Simulation summary

Formula	System	Method	Remark	Result
amorphous In-Ga-O with In:Ga = 3:1	O atom (bonded to 3 In and 1 Ga; 3.54 Å from the defect) at interstitial H (charge -1; as a hydroxyl; nearest metals In at 2.5 Å, In at 2.5 Å, In at 2.8 Å, In at 3.0 Å and In at 3.3 Å)	r2SCAN	not checked against measurements; a learned potential made the glass; it may ionize in a larger cell; metals trap two of the electrons, and in HSE06 such forms are almost never as stable as charge +1; includes a lasting rearrangement of the glass; without the cell's charged background, about 0.2 eV higher per unit of positive charge; with the core hole its sign may differ	O 1s XPS binding energy shift (initial-state approximation) referenced to the mean of all O sites in the defect-free film 0.89 eV; O 1s binding energy shift in the initial-state approximation, relative to the same atom without the defect 0.34 eV
amorphous In-Ga-O with In:Ga = 2:1	O atom (bonded to 3 In; 2.97 Å from the defect) at an O vacancy holding one H (charge -1; as H on metal; the missing O was bonded to 2 In and 1 Ga; nearest metals Ga at 1.5 Å, In at 2.0 Å, In at 2.6 Å, In at 3.2 Å and Ga at 3.2 Å)	r2SCAN	not checked against measurements; a learned potential made the glass; it may ionize in a larger cell; metals trap two of the electrons, and in HSE06 such forms are almost never as stable as charge +1; without the cell's charged background, about 0.2 eV higher per unit of positive charge; with the core hole its sign may differ	O 1s XPS binding energy shift (initial-state approximation) referenced to the mean of all O sites in the defect-free film -0.30 eV; O 1s binding energy shift in the initial-state approximation, relative to the same atom without the defect 0.00 eV
amorphous HfO2 film on amorphous InGaZnO4	model's only O atom bonded to two Hf and two Zn in the amorphous HfO2 in a stack	PBEsol on HSE06 geometries	atoms' shifts narrowly missed their lab check; one small model of the interface	oxygen 1s core-level binding-energy shift (initial state) from the average over the amorphous HfO2 interior 0.52 eV
amorphous Ga2O3	O atom (bonded to 3 Ga; 3.22 Å from the defect) at an O vacancy (charge +2; the missing O was bonded to 3 Ga; nearest metals Ga at 2.0 Å, Ga at 2.2 Å, Ga at 2.6 Å, Ga at 3.1 Å and Ga at 3.4 Å)	r2SCAN	not checked against measurements; a learned potential made the glass; without the cell's charged background, about 0.2 eV higher per unit of positive charge; with the core hole its sign may differ	O 1s XPS binding energy shift (initial-state approximation) referenced to the mean of all O sites in the defect-free film 0.53 eV; O 1s binding energy shift in the initial-state approximation, relative to the same atom without the defect 0.31 eV
amorphous In-Zn-O with In:Zn = 5:1	O atom (bonded to 4 In; 2.91 Å from the defect) at an O vacancy (charge 0; the missing O was bonded to 3 In; nearest metals In at 2.3 Å, In at 2.3 Å, In at 2.4 Å, In at 2.8 Å and In at 3.2 Å)	r2SCAN	not checked against measurements; a learned potential made the glass; with the core hole its sign may differ	O 1s XPS binding energy shift (initial-state approximation) referenced to the mean of all O sites in the defect-free film 0.08 eV; O 1s binding energy shift in the initial-state approximation, relative to the same atom without the defect -0.03 eV
a-InGaZnO4 (low density, 5.53 g/cc)	O atom (bonded to 1 In and 2 Ga; 3.71 Å from the defect) at interstitial H (charge +1; as a hydroxyl; nearest metals In at 2.5 Å, In at 2.6 Å, Ga at 2.9 Å, In at 3.2 Å and In at 3.5 Å)	r2SCAN	not checked against measurements; a learned potential made the glass; without the cell's charged background, about 0.2 eV higher per unit of positive charge; with the core hole its sign may differ	O 1s XPS binding energy shift (initial-state approximation) referenced to the mean of all O sites in the defect-free film 0.36 eV; O 1s binding energy shift in the initial-state approximation, relative to the same atom without the defect -0.04 eV
amorphous In-Zn-O with In:Zn = 2:1	O atom (neighbours Zn at 1.88 Å (which has 4 O), Zn at 2.01 Å (5 O), In at 2.12 Å (6 O); 2.95 Å from the defect) at an O vacancy (charge +2; the missing O was bonded to 2 In and 1 Zn; nearest metals In at 2.1 Å, Zn at 2.4 Å, In at 3.0 Å, Zn at 3.0 Å and In at 3.2 Å)	r2SCAN	not checked against measurements; a learned potential made the glass; includes a lasting rearrangement of the glass; without the cell's charged background, about 0.2 eV higher per unit of positive charge; with the core hole its sign may differ	O 1s XPS binding energy shift (initial-state approximation) referenced to the mean of all O sites in the defect-free film -0.87 eV; O 1s binding energy shift in the initial-state approximation, relative to the same atom without the defect -0.74 eV
amorphous In-Ga oxide (In:Ga = 1:2)	O atom (bonded to 2 In and 2 Ga; 2.80 Å from the defect) at an O vacancy holding two H (charge 0; as two H on metals; the missing O was bonded to 3 Ga; nearest metals Ga at 1.9 Å, Ga at 2.3 Å, Ga at 2.4 Å, Ga at 2.9 Å and Ga at 3.0 Å)	r2SCAN	not checked against measurements; a learned potential made the glass; with the core hole its sign may differ	O 1s XPS binding energy shift (initial-state approximation) referenced to the mean of all O sites in the defect-free film 0.25 eV; O 1s binding energy shift in the initial-state approximation, relative to the same atom without the defect -0.20 eV
amorphous In-Ga-Zn-O (In:Ga:Zn = 2:1:3)	O atom (neighbours Zn at 1.89 Å (which has 4 O), Zn at 1.92 Å (4 O), In at 2.15 Å (5 O); 3.09 Å from the defect) at an O vacancy holding one H (charge -1; as H on metal; the missing O was bonded to 2 In and 2 Zn; nearest metals In at 2.2 Å, In at 2.3 Å, Zn at 2.4 Å, Ga at 2.9 Å and Zn at 3.0 Å)	r2SCAN	not checked against measurements; a learned potential made the glass; it may ionize in a larger cell; metals trap two of the electrons, and in HSE06 such forms are almost never as stable as charge +1; without the cell's charged background, about 0.2 eV higher per unit of positive charge; with the core hole its sign may differ	O 1s XPS binding energy shift (initial-state approximation) referenced to the mean of all O sites in the defect-free film -0.41 eV; O 1s binding energy shift in the initial-state approximation, relative to the same atom without the defect -0.27 eV
amorphous In-Ga-Zn-O (In:Ga:Zn = 2:3:1)	O atom (bonded to 2 In and 1 Ga; 3.01 Å from the defect) at interstitial H (charge -1; as a hydroxyl; nearest metals Ga at 2.5 Å, In at 2.7 Å, Ga at 2.9 Å, In at 2.9 Å and Ga at 3.1 Å)	r2SCAN	not checked against measurements; a learned potential made the glass; metals trap two of the electrons, and in HSE06 such forms are almost never as stable as charge +1; without the cell's charged background, about 0.2 eV higher per unit of positive charge; with the core hole its sign may differ	O 1s XPS binding energy shift (initial-state approximation) referenced to the mean of all O sites in the defect-free film -0.91 eV; O 1s binding energy shift in the initial-state approximation, relative to the same atom without the defect -0.22 eV
amorphous In-Zn oxide (In:Zn = 1:1)	O atom (bonded to 3 In and 1 Zn; 3.59 Å from the defect) at an O vacancy (charge +2; the missing O was bonded to 2 In and 2 Zn; nearest metals In at 2.4 Å, In at 2.7 Å, Zn at 2.7 Å, Zn at 2.7 Å and Zn at 2.7 Å)	r2SCAN	not checked against measurements; a learned potential made the glass; without the cell's charged background, about 0.2 eV higher per unit of positive charge; with the core hole its sign may differ	O 1s XPS binding energy shift (initial-state approximation) referenced to the mean of all O sites in the defect-free film 0.49 eV; O 1s binding energy shift in the initial-state approximation, relative to the same atom without the defect 0.24 eV
amorphous In-Ga-O with In:Ga = 1:5	O atom (bonded to 1 In and 3 Ga; 3.63 Å from the defect) at interstitial H (charge -1; as a hydroxyl; nearest metals Ga at 2.3 Å, Ga at 2.6 Å, In at 2.7 Å, Ga at 2.8 Å and Ga at 3.1 Å)	r2SCAN	not checked against measurements; a learned potential made the glass; metals trap two of the electrons, and in HSE06 such forms are almost never as stable as charge +1; without the cell's charged background, about 0.2 eV higher per unit of positive charge; with the core hole its sign may differ	O 1s XPS binding energy shift (initial-state approximation) referenced to the mean of all O sites in the defect-free film 0.82 eV; O 1s binding energy shift in the initial-state approximation, relative to the same atom without the defect 0.01 eV